Simulation summary

Q: What does r²SCAN give for the +2 charge state of a peroxide created by self-trapping of holes in a-Ga-Zn-O (Ga-to-Zn ratio of 2 to 1) (on atoms within a few Å of an O site at the top of the valence band, originally bonded to Zn at 1.81 Å, Zn at 1.84 Å, Zn at 1.91 Å) (remark: a learned potential made the glass; not checked against measurements, and a related check on crystals missed; a single hole may be bound too weakly; one site in one model; the holes would rather be in the valence band)?
A: The effective correlation energy U is 0.36 eV.

Q: What does r²SCAN give for an O₂_i molecule in a-In-Ga-Zn-O at an In:Ga:Zn atomic ratio of 4:2:3 (at a site beside a void where it rests at charge 0 as a triplet O2 molecule, with O bonded to Zn at 2.35 Å, and O bonded to Zn at 2.41 Å) (remark: a learned potential made the glass; not checked against measurements, and a related check on crystals missed; one site in one model; in a larger cell the conduction band may take its electrons)?
A: The effective correlation energy U is 0.60 eV.